Relaxed structures from a DFT study of Y on Al's site at the threading mixed (a+c) dislocation in AlN (P63mc)

They can include metastable forms and reference structures, such as a clean host or a free molecule. Learned potentials proposed many of the starting structures, and made any amorphous part.

The defect in the dipole's cell (Al335N336Y, charge +1, net moment 1 μB), relaxed in r2SCAN:
672
Lattice="18.421 -18.8895 1.8583 18.7425 18.8895 -2.6399 0 0 9.9566" pbc="T T T"
N 13.543 11.803 -1.671
N 22.895 11.659 -1.544
Al 27.481 7.242 -1.418
N 16.711 11.747 -1.448
N 19.835 11.7 -1.414
Al 25.935 9.859 -1.275
N 21.568 14.378 -1.268
N 15.327 14.507 -1.267
N 18.488 14.42 -1.211
Al 26.062 4.585 -1.053
Al 24.43 7.213 -1.086
Al 13.498 9.933 -1.138
Al 15.111 7.201 -0.993
Al 22.875 9.875 -1
Al 24.464 12.524 -1.019
N 20.4 17.101 -0.954
Al 18.259 7.214 -0.881
Al 21.365 7.204 -0.912
Al 16.658 9.919 -0.926
Al 19.789 9.895 -0.884
Al 15.154 12.652 -0.885
N 17.319 17.158 -0.926
Al 27.897 2.039 -0.77
Al 16.832 4.515 -0.798
Al 19.954 4.52 -0.773
Al 23.03 4.524 -0.849
Al 18.311 12.598 -0.769
Al 21.413 12.571 -0.812
Al 24.839 1.859 -0.684
Al 34.519 1.01 -0.612
Al 31.423 1.25 -0.642
Al 18.675 1.82 -0.584
Al 21.761 1.823 -0.612
Al 16.987 15.341 -0.55
Al 20.091 15.288 -0.553
Al 29.589 -0.474 -0.524
Al 26.642 -0.784 -0.411
N 31.866 4.679 -0.315
Al 18.922 18.016 -0.246
Al 9.444 0.452 -0.069
Al 33.412 3.716 -0.09
N 7.097 4.413 -0.011
Al 28.531 -3.362 0.102
Al 6.559 0.78 0.061
Al 3.507 0.871 0.074
N 30.404 -4.186 0.223
Al 13.176 -3.683 0.229
N 28.965 4.657 0.314
N 8.833 7.094 0.304
Al 5.433 3.538 0.394
N 10.376 4.269 0.482
N 27.43 7.257 0.462
N 10.402 9.903 0.457
Al 30.361 -6.152 0.606
N 8.719 -4.667 0.629
Al 8.623 3.43 0.605
N 25.893 9.885 0.61
Al 11.764 -6.372 0.702
Al 30.538 3.914 0.714
Al 7.191 6.202 0.703
N 11.965 7.114 0.659
N 7.171 -7.274 0.787
N 26.047 4.563 0.827
N 24.409 7.214 0.8
N 13.524 9.936 0.778
Al 29.008 6.416 0.876
N 15.127 7.191 0.919
N 22.849 9.891 0.891
N 24.412 12.564 0.868
Al 10.253 -9.018 0.969
Al 10.273 -3.873 0.993
N 32.655 -1.578 0.982
N 13.678 4.411 0.965
N 23.04 4.51 1.043
Al 10.361 6.118 1.046
N 18.268 7.21 1.022
N 21.362 7.203 0.983
Al 27.467 9.014 1.034
N 16.666 9.927 0.981
N 19.779 9.906 1.015
N 15.167 12.671 1.023
N 27.947 1.961 1.111
N 16.853 4.495 1.109
N 19.971 4.507 1.127
N 18.293 12.621 1.133
N 21.376 12.599 1.083
Al 8.744 -6.414 1.198
N 5.826 -4.575 1.169
Al 32.247 -3.394 1.187
N 24.869 1.828 1.214
Al 11.936 8.962 1.205
N 29.563 -0.519 1.346
N 34.515 1.039 1.29
N 31.451 1.364 1.252
N 12.502 1.612 1.328
N 15.605 1.763 1.311
N 18.699 1.802 1.318
N 21.787 1.804 1.289
Al 25.976 6.352 1.301
N 20.034 15.325 1.344
N 16.936 15.362 1.347
Al 27.613 3.753 1.382
Al 13.557 6.254 1.423
Al 24.407 8.988 1.368
Al 13.542 11.754 1.388
N 7.798 -1.969 1.5
N 20.516 -0.905 1.52
N 23.597 -0.897 1.498
N 26.661 -0.83 1.481
Al 12.16 3.438 1.541
Al 22.924 6.309 1.54
Al 15.082 9.013 1.473
Al 22.915 11.653 1.545
N 4.733 -1.834 1.613
N 11.321 -1.331 1.631
N 14.35 -0.995 1.63
N 17.434 -0.917 1.561
Al 24.608 3.639 1.632
Al 16.715 6.312 1.601
Al 19.838 6.312 1.635
Al 18.225 9.011 1.592
Al 21.334 8.99 1.557
Al 16.707 11.72 1.628
N 22.325 -14.386 1.716
N 19.21 -14.334 1.732
Al 7.388 -3.749 1.729
N 19.233 -3.613 1.743
N 22.327 -3.615 1.715
Al 34.287 -0.788 1.652
Al 15.32 3.581 1.717
Al 21.544 3.613 1.746
Al 19.838 11.684 1.666
Al 15.304 14.456 1.743
N 18.867 18.054 1.651
N 25.456 -3.591 1.761
Al 31.318 -0.502 1.786
N 9.415 0.484 1.793
Al 18.448 3.614 1.773
N 33.384 3.786 1.78
Al 18.473 14.391 1.848
Al 21.559 14.356 1.814
N 16.152 -14.268 1.888
N 20.93 -11.685 1.872
N 24.077 -11.737 1.93
N 22.543 -9.02 1.928
N 20.931 -6.317 1.865
N 24.056 -6.322 1.898
N 16.168 -3.634 1.856
N 6.565 0.819 1.95
Al 23.366 0.923 1.924
Al 26.473 1.014 1.862
Al 29.605 1.437 1.924
Al 18.858 -17.97 1.966
N 17.832 -11.644 1.97
N 19.425 -8.992 1.953
N 17.836 -6.309 1.952
Al 4.404 -3.643 1.99
N 28.641 -3.466 1.989
Al 14.126 0.834 2.007
N 3.519 0.898 1.972
Al 17.193 0.898 1.985
Al 20.276 0.908 1.965
Al 33.053 2.004 2.045
N 16.337 -8.981 2.124
N 25.687 -9.032 2.05
N 27.207 -6.277 2.068
N 13.15 -3.759 2.095
Al 17.302 17.126 2.143
Al 20.379 17.075 2.12
Al 20.736 -15.292 2.221
N 14.763 -11.608 2.239
N 14.774 -6.342 2.177
Al 19.008 -1.801 2.198
Al 22.087 -1.797 2.167
Al 25.177 -1.757 2.169
Al 28.286 -1.567 2.175
Al 11.175 0.522 2.177
Al 17.669 -15.246 2.304
Al 15.942 -1.824 2.276
Al 9.491 -1.49 2.335
Al 6.351 -1.017 2.284
Al 3.255 -0.922 2.349
N 5.453 3.572 2.3
Al 22.471 -12.617 2.426
N 13.263 -8.973 2.44
Al 17.731 -4.506 2.444
Al 20.797 -4.507 2.363
Al 23.903 -4.5 2.375
Al 12.899 -1.969 2.391
Al 19.372 -12.577 2.452
Al 20.976 -9.902 2.508
Al 19.396 -7.2 2.516
Al 22.493 -7.214 2.483
N 30.41 -6.163 2.521
Al 27.049 -4.449 2.502
N 8.639 3.438 2.497
N 30.403 3.692 2.48
Al 16.316 -12.531 2.639
Al 17.895 -9.877 2.614
Al 24.095 -9.935 2.552
Al 25.628 -7.207 2.586
N 11.713 -6.342 2.58
Al 14.714 -4.552 2.646
N 7.217 6.22 2.611
N 11.721 -11.596 2.658
Al 27.235 -9.96 2.747
Al 16.339 -7.203 2.685
Al 8.197 1.593 2.654
Al 5.118 1.743 2.664
Al 2.039 1.805 2.672
N 10.202 -8.995 2.85
N 10.145 -3.657 2.764
Al 31.954 4.602 2.799
N 28.954 6.364 2.755
Al 14.835 -9.853 2.872
Al 28.777 -7.151 2.864
N 27.422 8.983 2.916
Al 13.293 -12.476 3.029
Al 13.293 -7.208 3.003
N 10.415 6.122 2.969
N 8.688 -6.36 3.077
Al 11.703 -4.553 3.096
N 32.174 -3.456 3.082
Al 7.098 4.371 3.052
N 11.97 8.957 3.124
Al 30.49 -4.372 3.203
N 27.519 3.671 3.248
N 25.926 6.315 3.187
Al 11.785 -9.85 3.257
N 13.584 6.242 3.333
N 24.37 8.969 3.256
N 13.557 11.783 3.294
Al 10.262 -7.246 3.444
N 12.141 3.449 3.433
Al 29.08 4.625 3.431
N 22.886 6.284 3.434
Al 8.797 7.072 3.365
N 15.098 9.017 3.383
N 22.898 11.657 3.434
N 34.235 -0.768 3.539
N 24.546 3.597 3.522
N 16.711 6.301 3.506
N 19.814 6.296 3.535
N 18.222 9.014 3.496
N 21.314 8.983 3.452
Al 10.353 9.87 3.524
N 16.714 11.748 3.537
N 7.286 -3.663 3.594
N 15.299 3.562 3.623
N 21.498 3.582 3.644
Al 10.416 4.29 3.565
Al 27.481 7.241 3.561
N 19.84 11.695 3.564
Al 8.839 -4.624 3.747
N 31.29 -0.549 3.66
N 18.415 3.589 3.676
Al 11.946 7.115 3.72
Al 25.936 9.859 3.703
N 21.582 14.376 3.708
N 15.413 14.516 3.672
N 23.318 0.885 3.825
N 26.422 0.964 3.762
N 29.541 1.322 3.812
Al 13.503 9.927 3.848
N 18.529 14.412 3.752
N 18.864 -17.945 3.866
Al 7.22 -7.255 3.886
N 4.333 -3.596 3.88
N 14.099 0.799 3.902
N 17.158 0.865 3.885
N 20.233 0.875 3.866
N 33.028 2.045 3.926
Al 26.06 4.586 3.924
Al 24.43 7.213 3.892
Al 32.638 -1.658 4.017
Al 13.654 4.45 4.027
Al 15.112 7.198 3.986
Al 22.876 9.874 3.978
Al 24.465 12.524 3.959
N 20.408 17.101 4.022
N 20.748 -15.268 4.123
N 18.965 -1.836 4.097
N 22.045 -1.831 4.066
N 25.135 -1.796 4.067
N 28.22 -1.672 4.054
N 11.154 0.553 4.052
Al 23.029 4.525 4.129
Al 18.259 7.214 4.097
Al 21.365 7.203 4.066
Al 16.658 9.917 4.052
Al 19.791 9.892 4.094
Al 15.152 12.656 4.089
N 17.332 17.165 4.055
N 17.668 -15.221 4.198
N 15.9 -1.864 4.172
N 9.431 -1.382 4.236
N 6.291 -0.961 4.186
N 3.196 -0.875 4.248
Al 27.89 2.034 4.204
Al 16.832 4.514 4.18
Al 19.953 4.52 4.206
Al 18.32 12.594 4.207
Al 21.417 12.57 4.164
N 19.368 -12.56 4.348
N 22.481 -12.595 4.328
Al 5.841 -4.597 4.267
N 17.685 -4.537 4.337
N 20.76 -4.532 4.262
N 23.868 -4.524 4.276
N 12.879 -2.025 4.27
Al 31.411 1.237 4.329
Al 24.833 1.862 4.29
N 20.969 -9.896 4.407
N 19.369 -7.211 4.412
N 22.481 -7.223 4.386
N 27.002 -4.469 4.388
Al 34.5 0.992 4.351
Al 12.502 1.676 4.399
Al 15.587 1.793 4.386
Al 18.674 1.821 4.394
Al 21.757 1.824 4.366
Al 17.086 15.339 4.438
Al 20.116 15.287 4.425
N 16.296 -12.511 4.525
N 17.872 -9.873 4.505
N 24.104 -9.93 4.459
N 25.631 -7.218 4.498
N 14.651 -4.589 4.53
Al 29.565 -0.493 4.468
N 8.145 1.659 4.545
Al 17.386 -17.03 4.591
N 16.294 -7.219 4.573
Al 7.746 -2.043 4.599
Al 17.413 -0.894 4.639
Al 20.486 -0.887 4.598
Al 23.557 -0.871 4.577
Al 26.611 -0.778 4.56
N 1.991 1.846 4.571
N 5.074 1.791 4.562
N 27.256 -9.975 4.663
Al 4.705 -1.866 4.691
Al 11.292 -1.212 4.726
Al 14.335 -0.953 4.707
N 31.869 4.678 4.662
Al 18.94 18.022 4.733
Al 19.247 -14.368 4.815
Al 22.346 -14.417 4.79
N 14.794 -9.864 4.758
N 28.778 -7.195 4.769
Al 19.212 -3.596 4.823
Al 22.287 -3.597 4.79
Al 25.378 -3.563 4.833
N 13.243 -12.508 4.906
Al 20.942 -11.699 4.95
N 13.235 -7.237 4.886
Al 20.916 -6.306 4.942
Al 16.164 -3.608 4.942
Al 9.443 0.452 4.91
Al 33.411 3.709 4.887
Al 16.211 -14.306 4.98
Al 24.069 -11.753 4.999
Al 19.433 -8.99 5.034
Al 22.533 -9.02 5.002
Al 17.838 -6.296 5.036
Al 24.023 -6.309 4.97
N 11.618 -4.634 4.964
N 30.143 -4.398 5.026
Al 28.468 -3.439 4.977
Al 6.557 0.779 5.039
N 7.095 4.411 4.967
Al 17.866 -11.657 5.057
N 11.737 -9.878 5.138
Al 25.66 -9.038 5.117
Al 27.155 -6.26 5.139
Al 3.503 0.87 5.051
Al 16.363 -8.979 5.213
Al 13.175 -3.683 5.207
Al 14.818 -11.631 5.333
N 10.203 -7.279 5.323
Al 14.794 -6.321 5.271
N 28.968 4.659 5.292
N 8.828 7.088 5.283
Al 5.431 3.537 5.372
N 27.431 7.258 5.44
N 10.382 9.879 5.441
Al 13.307 -8.984 5.535
Al 30.305 -6.249 5.499
N 10.376 4.267 5.46
N 8.721 -4.667 5.607
Al 8.621 3.429 5.583
N 11.964 7.11 5.637
N 25.894 9.886 5.588
Al 11.764 -6.372 5.68
Al 30.541 3.913 5.689
Al 7.189 6.2 5.682
Al 11.782 -11.622 5.756
N 7.173 -7.275 5.766
N 26.046 4.566 5.804
N 24.409 7.215 5.779
N 13.53 9.926 5.764
N 24.412 12.564 5.846
Al 10.253 -9.019 5.947
N 32.703 -1.487 5.931
N 13.678 4.41 5.944
Al 29.009 6.417 5.854
N 15.128 7.188 5.898
N 22.848 9.891 5.87
Al 10.274 -3.872 5.971
N 23.036 4.514 6.021
Al 10.36 6.116 6.024
N 18.267 7.211 6.001
N 21.361 7.204 5.962
Al 27.467 9.014 6.012
N 16.665 9.927 5.959
N 19.779 9.906 5.993
N 15.153 12.689 5.999
N 5.831 -4.576 6.146
N 27.943 1.966 6.087
N 16.853 4.495 6.088
N 19.969 4.508 6.106
N 18.293 12.623 6.11
N 21.376 12.599 6.061
Al 8.745 -6.414 6.176
N 31.445 1.376 6.224
N 24.855 1.842 6.19
Al 11.934 8.958 6.181
N 29.555 -0.529 6.341
N 34.526 1.07 6.258
N 12.501 1.611 6.306
N 15.604 1.763 6.289
N 18.696 1.802 6.296
N 21.781 1.807 6.267
Al 25.976 6.354 6.279
Al 24.407 8.989 6.346
N 20.047 15.325 6.324
N 16.982 15.363 6.335
Al 32.711 -3.225 6.359
N 26.597 -0.774 6.447
Al 27.614 3.758 6.356
Al 13.557 6.253 6.401
Al 13.512 11.757 6.359
N 17.336 -16.993 6.485
N 7.799 -1.968 6.478
N 17.43 -0.917 6.54
N 20.506 -0.904 6.499
N 23.572 -0.889 6.475
Al 12.159 3.437 6.52
Al 22.923 6.311 6.519
Al 15.083 9.011 6.452
Al 21.333 8.99 6.536
Al 22.915 11.653 6.523
N 4.737 -1.834 6.591
N 11.32 -1.332 6.608
N 14.348 -0.995 6.609
Al 34.335 -0.732 6.641
Al 24.603 3.647 6.611
Al 16.715 6.311 6.58
Al 19.837 6.312 6.613
Al 18.224 9.011 6.571
Al 16.7 11.722 6.598
Al 19.838 11.683 6.644
N 18.885 18.06 6.628
N 22.324 -14.388 6.694
N 19.207 -14.338 6.71
Al 7.392 -3.749 6.707
N 19.223 -3.613 6.722
N 22.3 -3.614 6.694
N 25.366 -3.578 6.737
Al 15.32 3.581 6.695
Al 21.542 3.616 6.724
N 20.928 -11.687 6.85
N 20.926 -6.318 6.844
N 16.164 -3.634 6.835
N 28.308 -3.326 6.8
Al 31.32 -0.475 6.764
N 9.415 0.485 6.771
Al 26.455 1.042 6.842
Al 18.447 3.614 6.751
N 33.383 3.792 6.758
Al 18.497 14.386 6.847
Al 21.566 14.355 6.796
Al 15.369 14.452 6.798
Al 18.849 -17.973 6.942
N 16.15 -14.271 6.866
N 24.076 -11.738 6.909
N 17.831 -11.646 6.948
N 19.423 -8.993 6.931
N 22.54 -9.022 6.906
N 17.834 -6.31 6.931
N 24.044 -6.321 6.878
N 6.566 0.82 6.928
N 3.521 0.899 6.949
Al 20.272 0.909 6.944
Al 23.359 0.929 6.902
Al 29.604 1.457 6.906
N 25.685 -9.03 7.029
Al 4.413 -3.643 6.967
Al 14.126 0.834 6.986
Al 17.192 0.898 6.964
Al 33.054 2.014 7.025
N 16.337 -8.981 7.102
N 27.192 -6.246 7.055
N 13.148 -3.759 7.073
Al 22.074 -1.796 7.145
Al 25.148 -1.744 7.14
Al 28.185 -1.537 7.11
Al 17.327 17.134 7.132
Al 20.39 17.076 7.102
Al 20.734 -15.294 7.199
N 14.764 -11.609 7.218
N 14.773 -6.342 7.155
Al 19.002 -1.801 7.177
Al 11.175 0.522 7.155
Al 17.665 -15.252 7.28
Al 20.783 -4.508 7.343
Al 15.94 -1.824 7.255
Al 9.491 -1.49 7.314
Al 6.354 -1.016 7.263
Al 3.262 -0.921 7.327
N 5.455 3.575 7.279
Al 19.371 -12.579 7.43
Al 22.47 -12.618 7.404
N 13.263 -8.973 7.419
N 30.377 -6.301 7.415
Al 17.725 -4.507 7.423
Al 23.865 -4.5 7.356
Al 12.898 -1.969 7.37
Al 20.974 -9.904 7.486
Al 24.093 -9.934 7.529
Al 19.393 -7.202 7.495
Al 22.488 -7.217 7.461
Al 26.958 -4.389 7.456
N 8.639 3.44 7.475
N 30.402 3.694 7.455
Al 16.315 -12.534 7.617
N 11.722 -11.596 7.636
Al 17.894 -9.879 7.592
Al 25.623 -7.2 7.56
N 11.712 -6.342 7.559
Al 14.712 -4.553 7.625
Al 8.198 1.595 7.633
Al 5.12 1.745 7.642
N 7.22 6.225 7.591
Al 27.225 -9.97 7.732
Al 16.337 -7.204 7.663
Y 30.213 -4.118 7.677
N 10.144 -3.658 7.742
Al 2.043 1.808 7.651
N 28.954 6.365 7.734
N 10.202 -8.995 7.828
Al 28.766 -7.179 7.837
Al 31.952 4.604 7.777
Al 14.835 -9.854 7.85
N 10.416 6.125 7.947
N 27.421 8.984 7.895
Al 13.293 -12.477 8.007
Al 13.292 -7.208 7.981
Al 7.1 4.374 8.031
N 8.688 -6.36 8.055
Al 11.702 -4.553 8.075
N 32.385 -3.315 8.137
N 11.971 8.962 8.098
Al 11.785 -9.85 8.235
N 27.519 3.671 8.224
N 25.926 6.315 8.165
N 24.37 8.97 8.235
N 13.583 6.245 8.312
Al 8.803 7.082 8.345
Al 10.262 -7.246 8.422
N 12.141 3.45 8.411
Al 29.08 4.626 8.409
N 22.886 6.284 8.413
N 15.096 9.022 8.363
N 21.313 8.985 8.431
N 34.28 -0.726 8.528
N 24.548 3.596 8.503
Al 10.416 4.292 8.544
N 16.71 6.302 8.485
N 19.814 6.297 8.513
N 18.221 9.015 8.474
Al 10.373 9.9 8.502
N 7.287 -3.662 8.572
N 31.321 -0.532 8.633
N 15.299 3.563 8.602
N 21.499 3.582 8.623
Al 8.839 -4.624 8.726
N 26.434 0.962 8.749
N 18.415 3.589 8.655
Al 11.945 7.12 8.697
N 18.867 -17.94 8.843
N 20.236 0.875 8.845
N 23.324 0.885 8.804
N 29.553 1.336 8.791
Al 7.22 -7.255 8.864
N 4.337 -3.596 8.858
N 14.1 0.799 8.881
N 17.159 0.865 8.863
N 33.039 2.055 8.907
N 22.055 -1.83 9.047
N 25.158 -1.791 9.048
N 28.267 -1.676 9.037
Al 32.703 -1.598 9.042
N 11.155 0.553 9.03
Al 13.653 4.452 9.004
N 20.75 -15.265 9.101
N 18.969 -1.835 9.076
N 17.67 -15.213 9.175
Al 5.844 -4.597 9.246
N 20.77 -4.53 9.243
N 12.879 -2.024 9.248
N 15.902 -1.864 9.151
N 9.433 -1.383 9.215
N 6.293 -0.961 9.165
N 3.202 -0.874 9.226
N 19.369 -12.557 9.326
N 22.483 -12.593 9.306
N 17.689 -4.536 9.316
N 23.897 -4.519 9.265
N 20.971 -9.894 9.385
N 24.11 -9.923 9.437
N 19.372 -7.209 9.39
N 22.488 -7.219 9.365
N 27.107 -4.427 9.397
Al 12.503 1.677 9.377
Al 15.588 1.793 9.364
N 16.296 -12.509 9.503
N 17.873 -9.871 9.484
N 25.65 -7.203 9.474
N 14.652 -4.589 9.508
N 8.147 1.66 9.523
N 1.996 1.849 9.549
N 5.077 1.792 9.541
Al 17.395 -17.017 9.571
N 27.265 -9.957 9.648
N 16.295 -7.218 9.552
Al 7.747 -2.043 9.578
Al 17.416 -0.894 9.618
Al 20.492 -0.887 9.577
Al 23.571 -0.871 9.556
N 14.794 -9.863 9.736
Al 4.71 -1.866 9.67
Al 11.293 -1.212 9.705
Al 14.336 -0.953 9.685
Al 19.249 -14.364 9.793
Al 22.348 -14.414 9.769
N 28.833 -7.128 9.766
Al 19.217 -3.596 9.802
Al 22.301 -3.596 9.771
Al 25.413 -3.552 9.816
N 13.242 -12.506 9.885
Al 20.944 -11.697 9.929
N 13.235 -7.236 9.865
Al 20.92 -6.305 9.921
N 11.617 -4.634 9.943
Al 16.166 -3.608 9.92
Al 16.212 -14.302 9.959
Al 17.867 -11.656 10.035
Al 24.071 -11.749 9.978
Al 19.434 -8.989 10.013
Al 22.536 -9.018 9.981
Al 17.84 -6.296 10.015
Al 24.033 -6.308 9.951
N 11.737 -9.877 10.116
Al 25.666 -9.029 10.097
Al 27.18 -6.251 10.117
Al 16.364 -8.978 10.191
Al 14.795 -6.321 10.25
Al 14.817 -11.629 10.312
N 10.203 -7.279 10.301
Al 13.307 -8.983 10.514
Al 11.782 -11.621 10.735
N 17.348 -16.982 11.467
